Calculated properties

Q: What does optB88-vdW give for a (010)-oriented surface of Al2AsSb (Pmc21) (t_film = 21.7 Å)?
A: The theoretical E_g^dir is 0.760 eV.